{"formula": "CuPt8", "sg": "I4/mmm", "case": "keeping the Rh8Cu lattice", "xc": "DFT (r2SCAN)", "elastic constant C33 [GPa]": 525.8, "elastic constant C44 [GPa]": 160.4, "Poisson's ratio (Hill average)": 0.367, "longitudinal speed of sound in a polycrystal [km/s]": 5.148, "transverse speed of sound in a polycrystal [km/s]": 2.357, "elastic Debye temperature [K]": 331.6}
{"formula": "Mo2Ru", "sg": "P-3m1", "xc": "DFT (r2SCAN)", "elastic constant C33 [GPa]": 438.0, "elastic constant C44 [GPa]": 80.68, "Poisson's ratio (Hill average)": 0.373, "longitudinal speed of sound in a polycrystal [km/s]": 5.960, "transverse speed of sound in a polycrystal [km/s]": 2.679, "elastic Debye temperature [K]": 364.4}
{"formula": "MgIn2S4", "sg": "R-3m", "xc": "HSE06+D3", "elastic constant C33 [GPa]": 32.68, "elastic constant C44 [GPa]": 8.80, "Poisson's ratio (Hill average)": 0.270}
{"formula": "Cu6Y2Zr", "sg": "P6/mmm", "xc": "DFT (PBEsol)", "elastic constant C33 [GPa]": 104.7, "elastic constant C44 [GPa]": 27.52, "Poisson's ratio (Hill average)": 0.377, "longitudinal speed of sound in a polycrystal [km/s]": 4.352, "transverse speed of sound in a polycrystal [km/s]": 1.935, "elastic Debye temperature [K]": 254.8}
{"formula": "ζ-Ta4C3", "sg": "R-3m", "xc": "DFT (r2SCAN)", "elastic constant C33 [GPa]": 550.9, "elastic constant C44 [GPa]": 172.7, "Poisson's ratio (Hill average)": 0.245, "longitudinal speed of sound in a polycrystal [km/s]": 6.116, "transverse speed of sound in a polycrystal [km/s]": 3.556, "elastic Debye temperature [K]": 509.2}
{"formula": "Cu4W", "sg": "I4/m", "xc": "DFT (PBEsol)", "elastic constant C33 [GPa]": 274.3, "elastic constant C44 [GPa]": 70.76, "Poisson's ratio (Hill average)": 0.410, "longitudinal speed of sound in a polycrystal [km/s]": 4.611, "transverse speed of sound in a polycrystal [km/s]": 1.796, "elastic Debye temperature [K]": 262.9}
{"formula": "Hf8NiRu3", "sg": "P4/mmm", "xc": "DFT (r2SCAN)", "elastic constant C33 [GPa]": 218.7, "elastic constant C44 [GPa]": 64.63, "Poisson's ratio (Hill average)": 0.297, "longitudinal speed of sound in a polycrystal [km/s]": 4.255, "transverse speed of sound in a polycrystal [km/s]": 2.284, "elastic Debye temperature [K]": 288.2}
{"formula": "Cu2HgSe4Si", "sg": "I-42m", "xc": "DFT (r2SCAN)", "elastic constant C33 [GPa]": 82.64, "elastic constant C44 [GPa]": 34.91, "Poisson's ratio (Hill average)": 0.329, "longitudinal speed of sound in a polycrystal [km/s]": 4.036, "transverse speed of sound in a polycrystal [km/s]": 2.036, "elastic Debye temperature [K]": 240.7}
{"formula": "Pd5Ru4", "sg": "I4/mmm", "xc": "DFT (r2SCAN)", "elastic constant C33 [GPa]": 361.5, "elastic constant C44 [GPa]": 133.2, "Poisson's ratio (Hill average)": 0.303, "longitudinal speed of sound in a polycrystal [km/s]": 5.585, "transverse speed of sound in a polycrystal [km/s]": 2.970, "elastic Debye temperature [K]": 407.0}
{"formula": "CrFrS2", "sg": "R-3m", "xc": "DFT (PBEsol)", "elastic constant C33 [GPa]": 112.3, "elastic constant C44 [GPa]": 34.73, "largest spin moment on one atom [μB]": 2.882, "Poisson's ratio (Hill average)": 0.245, "longitudinal speed of sound in a polycrystal [km/s]": 4.169, "transverse speed of sound in a polycrystal [km/s]": 2.423}
{"formula": "Al4Bi3Sb", "sg": "I4mm", "xc": "DFT (PBEsol)", "elastic constant C33 [GPa]": 22.52, "elastic constant C44 [GPa]": 19.04, "Poisson's ratio (Hill average)": 0.259, "longitudinal speed of sound in a polycrystal [km/s]": 2.741, "transverse speed of sound in a polycrystal [km/s]": 1.562, "elastic Debye temperature [K]": 171.3}
{"formula": "Ag5Cu2", "sg": "I4/mmm", "xc": "DFT (r2SCAN)", "elastic constant C33 [GPa]": 129.7, "elastic constant C44 [GPa]": 53.75, "Poisson's ratio (Hill average)": 0.371, "longitudinal speed of sound in a polycrystal [km/s]": 3.941, "transverse speed of sound in a polycrystal [km/s]": 1.786, "elastic Debye temperature [K]": 239.9}
{"formula": "KLaO6Sn2", "sg": "P4/mmm", "xc": "vdW-DF-cx", "elastic constant C33 [GPa]": 290.1, "elastic constant C44 [GPa]": 69.08, "Poisson's ratio (Hill average)": 0.261, "longitudinal speed of sound in a polycrystal [km/s]": 6.519, "transverse speed of sound in a polycrystal [km/s]": 3.710, "elastic Debye temperature [K]": 511.2}
{"formula": "CaIn2Se4", "sg": "P-42m", "xc": "hybrid DFT (HSE06)", "elastic constant C33 [GPa]": 37.37, "elastic constant C44 [GPa]": 5.79, "Poisson's ratio (Hill average)": 0.366}
{"formula": "Al2C2CrNb3", "sg": "P3m1", "xc": "hybrid DFT (HSE06)", "elastic constant C33 [GPa]": 306.9, "elastic constant C44 [GPa]": 158.6, "Poisson's ratio (Hill average)": 0.235, "longitudinal speed of sound in a polycrystal [km/s]": 7.510, "transverse speed of sound in a polycrystal [km/s]": 4.422, "elastic Debye temperature [K]": 613.1}
{"formula": "C2HfN2W3", "sg": "R-3m", "xc": "DFT (PBEsol)", "elastic constant C33 [GPa]": 409.5, "elastic constant C44 [GPa]": 138.2, "Poisson's ratio (Hill average)": 0.398, "longitudinal speed of sound in a polycrystal [km/s]": 5.345, "transverse speed of sound in a polycrystal [km/s]": 2.202, "elastic Debye temperature [K]": 338.1}